Computed values

We ran r2SCAN on HSE06 geometries on an Al-on-Ti substitution in tetragonal SrTiO3 (charge +1, spin 1, about C1 symmetry, nucleus: Ti with 6 O at 1.84 to 2.14 Å, 2.14 Å from the atom with the most spin, mean of 2 alike) (remark: some of the distortion may be the host's own) and found that its ⁴⁷Ti quadrupolar coupling constant is 11.2 MHz and its Voronoi spin population of the atom is -0.020 electrons.
We ran DFT-r2SCAN on an In atom (bonded to 5 O; to 6 O without the defect; 2.55 Å from the defect) at an O vacancy holding one H (charge -1; as H on metal; the missing O was bonded to 2 In, 1 Ga and 1 Zn; nearest metals Zn at 1.8 Å, Ga at 1.9 Å, In at 2.0 Å, In at 2.6 Å and In at 3.8 Å) in low-density amorphous InGaZnO4 (5.24 g/cm³) (remark: not checked against measurements; a learned potential made the glass; it may ionize in a larger cell; metals trap two of the electrons, and in HSE06 such forms are almost never as stable as charge +1; without the cell's charged background, about 0.2 eV higher per unit of positive charge; with the core hole its sign may differ) and found that its initial-state In 1s core-level binding energy shift relative to the In average in the defect-free film is 0.43 eV and its initial-state contribution to the In 1s binding energy shift, referenced to the same atom with no defect present is 0.01 eV.
We ran PBEsol on HSE06 geometries on C on Si's site next to interstitial Cu in alpha-quartz SiO2 (space group P3221) (charge 0, spin 1/2, about C2 symmetry, nucleus: Si with 4 O at 1.58 to 1.63 Å, 3.09 Å from the atom with the most spin, mean of 2 alike) and found that its Voronoi spin population of the atom is 0.004 electrons.
We ran DD-r2SCAN on Cl on O's site next to N on O's site in β-Ga2O3 (space group C2/m) (in its lowest form at each charge) (remark: not checked against measurements) and found that its lowest eigenvalue of the elastic dipole tensor in charge state 0 (positive for lattice expansion) is 14.2 eV, its P2 (q = 0), elastic dipole tensor eigenvalue with P1 ≤ P2 ≤ P3 (positive for expansion) is 14.3 eV and its largest principal value of the elastic dipole tensor in charge state 0 (positive for lattice expansion) is 18.0 eV.
When pseudomorphic Co on Os(0001) is calculated with rev-vdW-DF2 (remark: the same calculation in r2SCAN+rVV10 missed its lab check on wetting), the per-atom energy of deposited monolayer 1 relative to the unstrained bulk metal (negative if the film wets the substrate) is 0.00 eV, the energy change per atom on transferring metal from its unstrained bulk to monolayer 2 is 0.15 eV, the energy change per atom on transferring metal from its unstrained bulk to monolayer 3 is 0.27 eV, the γ(1 ML/substrate) − γ(bare substrate), with μ_metal = E_bulk is -0.01 J/m^2, the −E_ads per atom for the first monolayer, relative to free atoms (positive = bound) is 5.17 eV and the burial energy per atom of the first monolayer, below the substrate's top layer is 0.42 eV.
We ran r2SCAN+rVV10 on monoclinic P21/c Hf0.5Zr0.5O2 with 6.25% cation-site Ba doping and 3.12% of O sites vacant for charge compensation (stress-free, Hf15Zr15Ba2O62 SQS supercell, one configuration) and found that its effective coordination number of Ba is 5.8, its average bond length of Ba is 2.569 Å, its effective coordination number of Hf is 6.6, its average bond length of Hf is 2.123 Å, its effective coordination number of Zr is 6.5 and its average bond length of Zr is 2.136 Å.
When the Σ3 (111)[1-10] symmetric tilt grain boundary in bcc Nb is calculated with DFT-PBEsol (remark: the same calculation in r2SCAN missed its lab check; a lower structure of the clean boundary exists), the grain-boundary energy, γGB is 1.437 J/m^2.
We ran scalar-relativistic r2SCAN on a pair of neutral Ne and In atoms in vacuum (lowest-energy spin-unrestricted solution found) and found that its ⟨S²⟩ at 1.8 Å is 0.76, its ⟨S²⟩ at 2 Å is 0.76, its ⟨S²⟩ at 2.2 Å is 0.76, its ⟨S²⟩ at 2.4 Å is 0.76, its ⟨S²⟩ at 2.6 Å is 0.76 and its ⟨S²⟩ at 2.8 Å is 0.76.
When As substituting for Si at the coincidence interface of Si-terminated CoSi2(111) with N-terminated WC-type TaN(0001) (substituting for Si 3.6 Å from the interface plane, one solute atom per 0.86 nm², matched at 7:12 surface cells, rotated by 10.9°, TaN strained by -2.2% and -2.2%) is calculated with DFT-r2SCAN (remark: not checked against measurements; an idealized interface, with no sites tried inside the TaN; a lower structure may exist; the clean interface may be only metastable), the energy of the segregated solute minus that of the solute on a substitutional site in bulk CoSi2 is 0.11 eV.
When the gas-phase reaction ZnHBr → Zn + HBr is calculated with transition-state theory on ωB97M(2)//PBE0-D3(BJ) (remark: not checked against measurements; the program warned about an electronic state), the common logarithm of the unimolecular rate coefficient in the high-pressure limit (s⁻¹), 200 °C is -17.9, the common logarithm of the unimolecular rate coefficient in the high-pressure limit (s⁻¹), 300 °C is -12.3 and the common logarithm of the unimolecular rate coefficient in the high-pressure limit (s⁻¹), 400 °C is -8.4.
We ran detailed balance with unit sticking on optB88-vdW//rev-vdW-DF2 on MoOBr adsorbed on the Mo(111) surface (remark: the same calculation in rev-vdW-DF2 missed its lab check on binding energies) and found that its log10 of the rate constant for desorption in s⁻¹ at 200 °C is -53.7, its log10 of the rate constant for desorption in s⁻¹ at 300 °C is -41.1 and its log10 of the rate constant for desorption in s⁻¹ at 400 °C is -32.2.
We ran PBEsol on r2SCAN+rVV10 geometries on a shorted FeCAP made of (111)-oriented Pca21 HfO2 and Ru(0001) electrodes (6 cation planes thick, hcp Ru strained to fit the film, abrupt single-domain model, polarization counted from cubic fluorite, polarized from bottom to top, with one O vacancy just above cation plane 1 from the bottom (by its place in the cubic fluorite), on a site that is fourfold in the bulk, one per 45 Å², neutral cell) (remark: not checked against measurements) and found that its uncorrected vacancy formation energy referenced to O2 at 0 K is 4.64 eV.
When the reaction Si-CH3 + H2O → Si-OH + CH4 of one molecule with one Si-CH3 bond in amorphous SiCN:H dielectric whose H atomic fraction is 39% (represented by Si36N22C28H54) (attack at the Si of one SiN2C2 unit, 1.87 Å bond taken as typical, leaving C attached to 3 H and 1 Si at 110°, 111° and 113° to this bond) is calculated with transition-state theory on r2SCAN+rVV10 (remark: not checked against measurements; the glass is a bond-switching model; no tunnelling or back reaction), the common logarithm of the preexponential factor A in s⁻¹ (T = 900 °C, zero-point contribution included) is 12.6.
When an interstitial H2O (molecular or as 2 OH) in a-In-Ga-Zn-O with In:Ga:Zn = 4:1:1 is calculated with DFT-HSE06 (remark: a learned potential made the glass; not checked against measurements, and a related check on crystals missed), the standard deviation over sites beside voids of the energy as two hydroxyls less that as the whole molecule is 0.35 eV.
When the reaction C6H6N* + H2 → aniline + H* at a full inhibitor layer of aniline (bound by aniline + OH* → C6H6N* + H2O; 4.2 per nm²) on Cu2O(100) model of the Cu native oxide, with 5.6 bridging OH sites per nm² (1.43 nm² slab cell, gas phase at 10 Pa) is calculated with transition-state theory on rev-vdW-DF2//r2SCAN+rVV10 (remark: r2SCAN+rVV10 missed its lab check on layers' densities and losses; a higher saddle may lie on the way; a lower path may exist), the log10 of the back-reaction rate constant in s⁻¹ at 250 °C is 3.7 and the log10 γ (γ = reaction probability per collision) at 250 °C is -16.8.
We ran harmonic transition-state theory on RPBE//rev-vdW-DF2 on the reaction AlCpI* → Al(Cp)* + I* on Al/Co-terminated CoAl(110) (remark: close to its periodic image, so may depend on the cell's size; an earlier saddle may be higher) and found that its log10 of the forward rate coefficient in s⁻¹ at 200 °C is 5.0, its log10 of the forward rate coefficient in s⁻¹ at 300 °C is 6.2, its log10 of the forward rate coefficient in s⁻¹ at 400 °C is 7.1 and its log10 of the reverse rate constant in s⁻¹ at 300 °C, per site at unit coverages is -2.2.
We ran harmonic transition-state theory on rev-vdW-DF2 on decomposition of adsorbed CCHCHC(C)C to adsorbed CCHCHCC and adsorbed atomic carbon on the Ru(0001) surface (remark: this method missed its lab check on barriers) and found that its log10 of the forward rate coefficient in s⁻¹ at 200 °C is 3.9, its log10 of the forward rate coefficient in s⁻¹ at 300 °C is 5.6, its log10 of the forward rate coefficient in s⁻¹ at 400 °C is 6.8 and its log10 of the reverse rate constant in s⁻¹ at 300 °C, per site at unit coverages is 3.0.
We ran PBEsol on HSE06 geometries on a C interstitial adjacent to substitutional Sb in c-Si (charge +2, spin 1/2, about Cs symmetry, nucleus: Sb with 4 Si at 2.57 to 2.68 Å, part of the defect, 3.86 Å from the atom with the most spin) (remark: another electronic state than HSE06's; the isotropic part lacks core polarization; in a test radical the isotropic part was over 25% off the all-electron value) and found that its isotropic ¹²¹Sb hyperfine coupling constant is -10.7 MHz and its axial hyperfine parameter b of ¹²¹Sb (A∥ = A_iso + 2b) is -0.42 MHz.
We ran DD-RSH-CAM + a hydrogenic model with r2SCAN's band mass on interstitial K in Zn2SnO4 (space group P4122) (remark: a lower state may be missing; the host's gap may be too wide; this method missed its lab check) and found that its (+/0) thermodynamic transition level above the valence band edge is 4.75 eV and its (+/0) thermodynamic transition level below the conduction band edge is 0.03 eV.
When thermal ALD of MoSi2 on Si-terminated tetragonal MoSi2(112) from MoO2Br2, then Si3H8 (doses: 10 Pa for 2 s then 100 Pa for 10 s, with 5 s purges) is calculated with a mean-field microkinetic model on r2SCAN+rVV10//rev-vdW-DF2 (worse than guessing on published processes) (remark: this model missed its lab check; some by-products' volatility is assumed; saturation is unsure, as dense layers rebuild the surface; no growth of MoSi2, with solid SiO2 favoured; that may be false, as this functional puts deposition too far uphill), the net growth per cycle (GPC) of Mo at 100 °C is 0.00 atoms/nm², the net growth per cycle (GPC) of Si at 100 °C is 0.00 atoms/nm², the net growth per cycle (GPC) of Mo at 200 °C is 0.00 atoms/nm², the net growth per cycle (GPC) of Si at 200 °C is 0.00 atoms/nm², the net growth per cycle (GPC) of Mo at 300 °C is 0.00 atoms/nm² and the net growth per cycle (GPC) of Si at 300 °C is 0.00 atoms/nm².
We ran r2SCAN+rVV10 on HfCp2Me2 adsorbed on bare TiN(100) (non-dissociative adsorption, θ = 0.86 nm⁻²) (remark: this method missed its lab check; the program warned about an electronic state) and found that its E_ads (negative for stable adsorption) is -1.00 eV.
When a proton bound to O at the 180° domain wall on (010) in polar orthorhombic (Pca21) Hf0.5Zr0.5O2 (with the tetragonal pattern kept and the polar layers in register, cations ordered in planes that alternate along c, charge +1, defect at (0.25, 0.75, 0.25) of the non-polar parent's cell, 3-fold O site, one defect per 53 Å² of wall) is calculated with LDA on r2SCAN+rVV10 geometries (remark: not checked against measurements; the proton changes its anion as the wall passes; uncorrected for its images' field, which can attract the wall), the abs(E_domain 1 − E_domain 2) of the defect is 0.023 eV.
We ran rev-vdW-DF2 on niobium atom replacing molybdenum in a free-standing MoSi2N4 monolayer (remark: not checked against measurements) and found that its neutral-defect formation energy versus bcc Nb and bcc Mo is -0.29 eV.
We ran r2SCAN+rVV10 on single Au atom on freestanding 1H-WSe2 monolayer with two adjacent Se column vacancies (four Se atoms missing) (remark: this method missed its lab check) and found that its binding energy at the global-minimum site with respect to the free atom, positive if bound is 3.41 eV, its ETS − E_free atom for penetration through the sheet is -2.30 eV, its ΔE at the most stable site vs. bulk Au is 0.40 eV, its energy of the penetration transition state referenced to bulk Au is 1.51 eV, its energy relative to an adatom on the pristine sheet at its deepest site is -2.46 eV and its energy relative to an adatom on the pristine sheet at the transition state for passing through is -1.35 eV.